Computed values

According to rigid-ion Morse (force field), Ba₂SrTi₃O₉ (P3m1, #156) (-1% [11̄00] uniaxial strain) (remark: doubtful) has an E_strained − E_unstrained of 0.961 meV/atom and a uniaxial stress σ (positive in tension) of -2.408 GPa.
At the DFT (LDA) level, NbMoSe₃S (P3m1, #156) (+3% (0001) biaxial strain, out-of-plane dimension fixed) (remark: doubtful: it includes the strain energy of another functional's geometry) shows an E_strained − E_unstrained of 40.37 meV/atom.
At the PET-OMat-S (machine-learned potential) level, InPtZn (Imma) (+2.4% uniaxial strain along [001], other dimensions held) shows an E_strained − E_unstrained of 5.387 meV/atom and a uniaxial stress σ (positive in tension) of 3.685 GPa.
At the PBE+D3(BJ) level, TaWS₄ (Cm, #8) (uniaxial [100] strain of +3.6%, laterally clamped) shows an E_strained − E_unstrained of 3.428 meV/atom and a uniaxial stress σ (positive in tension) of 1.709 GPa.
At the EAM (force field) level, CoAg (P6̄m2, #187) (-1.2% [112̄0] uniaxial strain) shows an E_strained − E_unstrained of 0.952 meV/atom and a uniaxial stress σ (positive in tension) of -1.810 GPa.
At the DFT-PBEsol level, hexagonal BaCl₂ (-2% [0001] uniaxial strain) shows an E_strained − E_unstrained of 1.519 meV/atom and a uniaxial stress σ (positive in tension) of -0.793 GPa.
At the MACE-MPA-0 (machine-learned potential) level, CdZnIn4O8 (F-43m) (-0.75% uniaxial strain along [001]) shows an E_strained − E_unstrained of 0.234 meV/atom and a uniaxial stress σ (positive in tension) of -0.718 GPa.
According to EAM (force field), AlMoCo₆ (P6̄m2, #187) ((112̄0) biaxial strain, ε = +0.8%) has an E_strained − E_unstrained of 0.879 meV/atom and an average in-plane stress (tensile positive) of 1.500 GPa.
According to PBE+D3(BJ), ordered SnS₁.₅Se₀.₅ (Pmc2₁, #26) (uniaxial [010] strain of +2.4%, laterally clamped) has an E_strained − E_unstrained of 4.471 meV/atom and a uniaxial stress σ (positive in tension) of 2.598 GPa.
At the DFT-PBEsol level, tetragonal BaTiO3 (P4mm) (-0.75% biaxial strain in the (001) plane) shows an E_strained − E_unstrained of 1.458 meV/atom and an average in-plane stress (tensile positive) of -2.335 GPa.
At the DFT-PBE level, Ga₂SiO₅ (Pnnm, #58) ((010) biaxial strain, ε = -0.5%) shows an E_strained − E_unstrained of 0.537 meV/atom and an average in-plane stress (tensile positive) of -1.175 GPa.
According to MACE-MPA-0 (machine-learned potential), Ta6NbC7 (Immm) (+1% biaxial strain in the (001) plane) has an E_strained − E_unstrained of 4.781 meV/atom and an average in-plane stress (tensile positive) of 6.715 GPa.
According to PET-MAD-S 1.6 (machine-learned potential), Mg₂AgCd (Fm3̄m, #225) (+2% [111] uniaxial strain) has an E_strained − E_unstrained of 2.691 meV/atom and a uniaxial stress σ (positive in tension) of 2.186 GPa.
At the PET-OMat-S (machine-learned potential) level, β-FeB (Pnma) (+1.6% biaxial strain in the (001) plane, other dimensions held) shows an E_strained − E_unstrained of 6.888 meV/atom and an average in-plane stress (tensile positive) of 8.287 GPa.
At the DFT-PBE level, InGa₅P₅As (P3m1, #156) (+1% [0001] uniaxial strain) shows an E_strained − E_unstrained of 0.949 meV/atom and a uniaxial stress σ (positive in tension) of 1.360 GPa.
At the MACE-MPA-0+D3(BJ) (machine-learned potential) level, ordered W₀.₂₅Mo₀.₇₅S₂ (Imm2, #44) ((010) biaxial strain, ε = +2.4%) shows an E_strained − E_unstrained of 21.09 meV/atom and an average in-plane stress (tensile positive) of 7.442 GPa.
According to DFT-PBE, Ag₃Cu₃Sn₂ (Pm, #6) (+1% [100] uniaxial strain) has an E_strained − E_unstrained of 0.216 meV/atom and a uniaxial stress σ (positive in tension) of 0.441 GPa.
According to DFT-r2SCAN, Hf₂Ge (I4/mcm, #140) ((100) biaxial strain, ε = -1.5%) (remark: doubtful) has an E_strained − E_unstrained of 8.730 meV/atom.
At the PET-OMAD-S (machine-learned potential) level, WTiO4 (Pmn21) (+2% biaxial strain in the (001) plane) shows an E_strained − E_unstrained of 7.527 meV/atom and an average in-plane stress (tensile positive) of 5.363 GPa.
At the DFT-PBEsol level, InGa₂N₃ (P3m1, #156) ((0001) biaxial strain, ε = -1%) shows an E_strained − E_unstrained of 3.103 meV/atom and an average in-plane stress (tensile positive) of -3.467 GPa.
At the DFT-PBEsol level, O3-NaScO₂ (+3% (0001) biaxial strain, out-of-plane dimension fixed) shows an E_strained − E_unstrained of 20.36 meV/atom and an average in-plane stress (tensile positive) of 9.142 GPa.
According to Stillinger-Weber (force field), ordered Cd₀.₈Hg₀.₂Se (P3m1, #156) ((0001) biaxial strain, ε = +1.2%) has an E_strained − E_unstrained of 2.648 meV/atom and an average in-plane stress (tensile positive) of 1.254 GPa.
At the GFN1-xTB (tight binding) level, osbornite (TiN) (+1.5% [111] uniaxial strain) shows an E_strained − E_unstrained of 1.985 meV/atom and a uniaxial stress σ (positive in tension) of 3.925 GPa.
At the DFT-PBE level, CuAu-ordered In₀.₅Ga₀.₅Sb (P4̄m2, #115) (applied [110]–[001] shear of +1.8%) shows an E_strained − E_unstrained of 0.962 meV/atom and a τ_shear of 0.521 GPa.